{"formula": "AlSc₂LuN₄", "sg": "R3m", "xc": "RS-DDH", "computed band gap [eV]": 1.01}
{"formula": "B1 magnesia", "xc": "HSE", "computed band gap [eV]": 6.54, "observed": "band gap = 7.7 eV (direct, optical)"}
{"formula": "Hf2SnTe3H6", "sg": "Cm", "xc": "HISS+SOC", "computed band gap [eV]": 0.00}
{"formula": "ZnCaBaP₂", "sg": "Cmc2₁", "xc": "HSE", "computed band gap [eV]": 1.24}
{"formula": "SbGaTe₃", "sg": "P2₁/m", "xc": "HLE17", "computed band gap [eV]": 0.44}
{"formula": "Ga3AlN3P", "sg": "R3m", "case": "+2% biaxial strain in the (0001) plane", "xc": "M05", "computed band gap [eV]": 1.75}
{"formula": "Sn₂O₃ (ditin trioxide)", "sg": "P2₁/c", "case": "-0.75% biaxial strain in the (001) plane", "xc": "HSE", "computed band gap [eV]": 2.09}
{"formula": "BiBr₃ (bismuth tribromide)", "sg": "C2/m", "case": "+1% biaxial strain in the (001) plane", "xc": "HISS", "computed band gap [eV]": 3.73}
{"formula": "SiCl₂ (silicon(II) chloride)", "sg": "Pnma", "xc": "DFT-LDA", "computed band gap [eV]": 1.66}
{"formula": "CsI₂", "sg": "C2/m", "case": "+2% biaxial strain in the (100) plane", "xc": "DFT-LDA", "computed band gap [eV]": 1.57}
{"formula": "AlGa₂P₂Sb", "sg": "I4̄m2", "case": "at 1.5 GPa", "xc": "HSE", "computed band gap [eV]": 1.35}
{"formula": "Zn₇V", "sg": "Fm3̄m", "xc": "HSE", "computed band gap [eV]": 0.00}
{"formula": "AlMgCa", "sg": "P4/nmm", "case": "at 2 GPa", "xc": "GGA-PBEsol", "computed band gap [eV]": 0.00}
{"formula": "In2Ga3As4Sb", "sg": "R3m", "case": "+1% biaxial strain in the (0001) plane", "xc": "GGA-PBEsol", "computed band gap [eV]": 0.00}
{"formula": "cubic perovskite barium plumbate", "xc": "HSE", "computed band gap [eV]": 0.00}
{"formula": "AlPdMg₄", "sg": "I422", "xc": "HSE12s+SOC", "computed band gap [eV]": 0.00}